compound	symmetry	functional	remark	bulk over shear modulus	longitudinal sound speed [km/s]	transverse sound speed [km/s]	mean sound speed [km/s]	Debye temperature [K]	minimum lattice thermal conductivity [W/(m K)]
GaBa2Te4	P21/m	r²SCAN+rVV10	metallic, and in good metals electrons carry most of the heat	1.92	3.00	1.66	1.85	166	0.32
InCo2Sc6	Immm	r2SCAN	metallic, and in good metals electrons carry most of the heat	1.85	5.28	2.96	3.29	359	0.84
GaIn5Ca6	Cmmm	r2SCAN	metallic, and in good metals electrons carry most of the heat	1.63	3.98	2.32	2.57	253	0.52
Ba3In2Al3	P63/mmc	r2SCAN	metallic, and in good metals electrons carry most of the heat	1.62	3.62	2.11	2.34	222	0.44